## *SiH2N(C(CH3)(NCH3))(CH3) dissociation to *Me-amd + *SiH2 on the Si termination of IrSi(011) (unit cell with b < a < c), Me-amd: N,N'-dimethylacetamidinate
rev-vdW-DF2 results
remark: not checked against measurements
energy change of the surface reaction, each species adsorbed on its own: -0.06 eV

## bare TiN(100), reaction BuSH → SH* + C4H9* (BuSH = butanethiol), 1.16 nm² cell
optB88-vdW//r²SCAN+rVV10 results
remark: r2SCAN+rVV10 missed its lab check on barriers
transition-state energy relative to the adsorbed state: 0.97 eV
energy of the transition state with respect to the separated reactants: -0.10 eV

## the gas-phase reaction HfF2Cl2 → HfF2Cl + Cl
ωB97M(2)//PBE0-D3(BJ) results
remark: not checked against measurements
bond dissociation enthalpy at 298 K: 505.9 kJ mol⁻¹

## α-cristobalite SiO2(101) at a single-silanol coverage of 4.9 groups/nm², etch step (*O)3Si(SH) + HCl(g) → (*O)2SiCl(SH) + *OH (HCl breaking the Si-O back bond), 1.63 nm² slab model
r²SCAN+rVV10 results
remark: charges from the smooth valence density
Bader charge of the reacting O atom at the transition state: -1.52 e
Bader charge of the reacting Si atom at the transition state: 3.00 e
Bader charge of the reacting Cl atom at the transition state: -0.72 e
Bader charge of the reacting H atom at the transition state: 0.68 e

## amorphous In-Zn oxide (In:Zn = 1:2), In atom (bonded to 5 O; 3.23 Å from the defect) at interstitial H (charge +1; as a hydroxyl; nearest metals Zn at 2.4 Å, Zn at 2.6 Å, Zn at 2.6 Å, In at 2.7 Å and Zn at 2.8 Å)
DFT-r2SCAN results
remark: such values missed their lab check, which had only other elements; a learned potential made the glass
C_Q (e²qQ/h) of ¹¹⁵In: -187 MHz
asymmetry parameter of the nuclear quadrupole interaction: 0.05

## pair of neutral Ga and Zr atoms in vacuum, energetically most favorable electronic state identified
scalar-relativistic r²SCAN results
HOMO level at 2.2 Å separation: -3.84 eV
HOMO level at 2.4 Å separation: -3.81 eV

## InGaZnO4 (space group P2/m, #10), pair made of Li substituting for Zn and interstitial H, Ga and Zn ordered in rows, charge 0, C1 symmetry, local vibrational mode: the highest of 3, mainly a stretch of O-H
DFT-r2SCAN results
remark: rough, as the stretch pulls hard on its neighbours
Δω_harm (H→D at the defect): -820.1 1/cm
harmonic frequency ratio r = ω(H)/ω(D) for deuterium substitution of the defect's hydrogen: 1.370
¹⁶O → ¹⁸O isotope shift of the harmonic frequency for an O atom 1.00 Å from the defect H atom: -10.8 1/cm

## gas-phase reaction ZrCp(OEt)3 → ZrCp(OEt)2 + OEt
PBE0-D3(BJ) results
remark: not checked against measurements
bond dissociation enthalpy at 298 K: 424.0 kJ mol⁻¹
reaction entropy at a temperature of 298 K and a pressure of 1 bar: 195 J/(mol K)

## clean (010) face of orthorhombic NiSi (Pnma, shortest axis b), C atom (bonded to 3 H, and to Ni of the surface) of intact adsorbed InMe3, surface coverage 0.89 nm⁻²
r²SCAN+rVV10 results
remark: the thin slab distorts; the surface is metastable, as it has a lower form; partly dissociated, with a bond stretched by over 18%; at best metastable, as a reacted form is lower
shortest C–H bond: 1.09 Å
length of the longest carbon–hydrogen bond: 1.10 Å
bond length between adsorbate C and surface Ni: 2.04 Å
height above the topmost non-hydrogen atom of the adsorbate-free surface: 2.2 Å

## CoSi2 (space group Fm-3m, #225), fluorite-type structure, in uniaxial strain normal to (100), lateral lattice held
DFT-r2SCAN results
remark: not checked against measurements; run without spin, though a magnetic state lies lower at the highest stress; approximate; only a few wavevectors were tested
critical true stress σc (phonon instability occurs first): 31.1 GPa
engineering strain at which the crystal first becomes unstable in tension: 25.2 %

## amorphous In-Ga-Zn oxide (In:Ga:Zn = 10:1:1), nearest metal to an H on metal at an O vacancy holding one H (charge -1; with two electrons trapped on metals)
HSE06 on r²SCAN geometries results
remark: such values missed their lab check, which had only other elements; a learned potential made the glass; most sites may ionize in a larger cell; some sites include a lasting rearrangement of the glass; most sites are probably less stable than at charge +1
unsigned ¹¹⁵In QCC (C_Q), avg. of 7 In sites: 217 MHz
¹¹⁵In C_Q magnitude (min. of 7 In sites): 122 MHz
max. absolute ¹¹⁵In QCC (C_Q, 7 In sites): 320 MHz
1σ spread in the magnitude of C_Q(¹¹⁵In) across 7 In sites: 78 MHz

## slab model of the tetragonal HfO2 (101) surface (P42/nmc, free-standing, 5 cation layers), orientation referred to a 3.6 Å × 3.6 Å × 5.2 Å cell, in-plane strain εxx = εyy = -3%, uncovered faces
r²SCAN+rVV10 results
remark: the same calculation in HSE06 missed its lab check; the k-mesh can miss a band edge
ionization energy from the bulk VBM averaged over both surfaces: 7.93 eV

## the gas-phase protolysis Rh(C2H4)2Cp + CH3OH → Rh(C2H4)2(CH3O) + CpH
transition-state theory with Eckart tunneling on ωB97M-V//ωB97X-D3(BJ) results
remark: this method missed its lab check on rates
log10(k∞/cm³ molecule⁻¹ s⁻¹) at 100 °C: -33.7
log10(k∞/cm³ molecule⁻¹ s⁻¹) at 200 °C: -29.8
log10(k∞/cm³ molecule⁻¹ s⁻¹) at 300 °C: -27.2
log10(k∞/cm³ molecule⁻¹ s⁻¹) at 400 °C: -25.4

## pristine (111) facet of Cu, ordered monolayer of the phosphonic acid C10H6F17O3P (R-PO(OH)2 → RPO3H* + ½ H2, R = 1H,1H,2H,2H-perfluorodecyl), molecular coverage 3.64 nm⁻², 2 per periodic cell
rev-vdW-DF2 results
remark: this kind of calculation missed its lab check; such changes were mostly too negative
work function shift relative to the uncoated surface: 0.50 eV

## CH3C(CH2)(CH3)N* → CH3C(CH2)CH3* + N* on W(110)
rev-vdW-DF2 results
C–N distance in the transition state, breaking bond: 1.98 Å
ν_imag of the transition state (magnitude, slab frozen): 385 1/cm
Q_ads^TS (Bader, net): -1.40 e
ΔZPE‡ (forward): -0.09 eV

## an adlayer of OH on Mo(321), 1.11 nm² cell
rev-vdW-DF2 results
WF at 0.9 per nm²: 4.33 eV
q_Bader per adsorbate (average, 0.9 nm⁻²): -0.61 e
WF at 3.6 per nm²: 3.89 eV
q_Bader per adsorbate (average, 3.6 nm⁻²): -0.60 e
WF at 5.4 per nm²: 3.45 eV
q_Bader per adsorbate (average, 5.4 nm⁻²): -0.59 e